DFT results

crystal; space group; case; method; remark; result
orthorhombic Ru3Pd3Al5Sn; Cmm2, orthorhombic; +1% equibiaxial strain in (001), other strain components zero; TASK; -; D(E) averaged from about 0.4 eV below to about 0.4 eV above E_F 0.209 states/eV per atom
orthorhombic LaIn2; Cmmm, orthorhombic; cell parameters taken from CeIn2; HSE; -; D(E) averaged from about 0.4 eV below to about 0.4 eV above E_F 0.436 states/eV per atom
monoclinic Ca3La6BC2Ga3; C2/m, monoclinic; cell parameters taken from Ca3La6BC2Sn3; optB88-vdW; -; D(E) averaged from about 0.4 eV below to about 0.4 eV above E_F 0.997 states/eV per atom
tetragonal Ni6CuAgAl4; I4/mmm, tetragonal; -; vdW-DF2; -; D(E) averaged from about 0.4 eV below to about 0.4 eV above E_F 0.518 states/eV per atom
trigonal TaMoFe4; P-3m1, trigonal; -; TM; doubtful; "D(E) averaged from about 0.4 eV below to about 0.4 eV above E_F 1.042 states/eV per atom; spin polarization P close to the Fermi level -5.73 %; maximum local spin moment 1.859 μB"
Pb4GeSi7; P3m1; at 2 GPa; TASK; doubtful: the cell's symmetry or starting geometry may have kept it from a lower structure; D(E) averaged from about 0.4 eV below to about 0.4 eV above E_F 0.364 states/eV per atom
orthorhombic Mn4Fe5Si3; Imm2, orthorhombic; -; HISS; -; "D(E) averaged from about 0.4 eV below to about 0.4 eV above E_F 0.286 states/eV per atom; spin polarization P close to the Fermi level -26.84 %; maximum local spin moment 4.094 μB"
orthorhombic Co2Ni3Cu2Al7; Amm2, orthorhombic; -2% (010) biaxial strain; r²SCAN; -; "D(E) averaged from about 0.4 eV below to about 0.4 eV above E_F 0.352 states/eV per atom; energy difference ΔE with respect to the unstrained lattice 11.78 meV per atom; average in-plane normal stress (+ tensile, − compressive) -8.261 GPa"
monoclinic Hf2TiWNi2Si6; Cm, monoclinic; -; HSE; doubtful: the average over energy may be far from the value at the Fermi level itself, and can even change the other way; D(E) averaged from about 0.4 eV below to about 0.4 eV above E_F 0.364 states/eV per atom
Pd2SbTe3; P-3m1; -; GGA-PBEsol; -; D(E) averaged from about 0.4 eV below to about 0.4 eV above E_F 0.468 states/eV per atom
La2CoPtGa4Al8; I4/mmm; -; AM05; -; D(E) averaged from about 0.4 eV below to about 0.4 eV above E_F 0.275 states/eV per atom
tetragonal V2CrRh9; P4/mmm, tetragonal; -; r²SCAN; -; "D(E) averaged from about 0.4 eV below to about 0.4 eV above E_F 0.835 states/eV per atom; spin polarization P close to the Fermi level 20.71 %; G_VRH 160.5 GPa; isotropic Young's modulus in the Voigt–Reuss–Hill (VRH) scheme 399.4 GPa; elastic constant C11 412.8 GPa; elastic constant C12 182.6 GPa"